When interstitial Ga in AuGaS2 [Cc] is calculated with r²SCAN with HSE06 band edges, the transition level above valence band (+2/+1) is 0.06 eV, the transition level below conduction band (+2/+1) is 2.09 eV, the transition level above valence band (+1/-1) is 1.47 eV and the transition level below conduction band (+1/-1) is 0.67 eV.
When a Sc-on-Al substitution next to a Sc-on-Al substitution in wurtzite AlN is calculated with HSE06, the net spin moment (charge 0) is 0 μB and the net spin moment (charge -1) is 1 μB.
We ran HSE06 on a N-on-O substitution next to a F-on-O substitution in rutile SnO₂ [P4₂/mnm] (remark: F_O–N_O(+5) may not be converged; the host may rearrange around F_O–N_O(+5)) and found that its transition level above valence band (+5/+1) is 0.49 eV and its transition level below conduction band (+5/+1) is 2.35 eV.
We ran r²SCAN+rVV10 on V₃Te₄Se₂ [C2/m] and found that its exfoliation energy is 26.6 meV/Å², its exfoliation energy is 105 meV/atom, its exfoliation energy from a better stacking is 27.3 meV/Å², its layer states at Fermi level is 0.43 per eV per atom and its layer work function is 5.07 eV.
When a substitutionally disordered alloy of CdTe₀.₂₅₇Se₀.₇₄₃ [F4̄3m] is calculated with r²SCAN+rVV10, the mean nearest neighbour distances (Cd–Te) is 2.80 Å and the mean nearest neighbour distances (Cd–Se) is 2.65 Å.
When ZnO(112̄0) [P6₃mc] (ZnO-terminated, with ZnO beneath, from the bulk band edges) is calculated with r²SCAN, the electron affinity is 5.0 eV. When ZnO (wurtzite, P63mc) is measured, the electron affinity is 4.35 eV.
When Sn2Sb2Te4S [P-3m1] is calculated with r²SCAN+rVV10, the exfoliation energy is 20.2 meV/Å², the exfoliation energy is 36 meV/atom and the layer ionisation energy is 4.76 eV.
When a Sc-on-Zr substitution next to a Sc-on-Zr substitution in m-ZrO₂ is calculated with r²SCAN, the lowest energy found relative to the nearest pair (charge -2, 4.56 Å apart) is -0.03 eV.